DFT results

compound	theory	remark	binding energy (positive if they attract) (between neutral defects) [eV]
Co substituting for Mo next to O substituting for S in free-standing single-layer 2H-MoS<sub>2</sub>	hybrid DFT (HSE06)	not checked against measurements	0.24
vacancy–substitutional complex V_Se–Y_Mo in a freestanding 2H-MoSe<sub>2</sub> sheet	r2SCAN+rVV10	not checked against measurements	0.75